* Cs$_{6}$Te$_{2}$SeS [P3]: r2SCAN+SOC formation enthalpy -1.22 eV/atom